Aluminum in an interstitial position in Fe4Y3HoGe8O28 in P1 was studied in r2SCAN+U (remark: with one Fe atom pushed out of its site, with the framework broken), where its binding energy of one added Al atom equals 2.97 eV.